DFT results

Task: estimate the DFT (PBEsol) result for Rb3KZn2SnPb (space group No. 6).
Answer: formation energy -0.12 eV per atom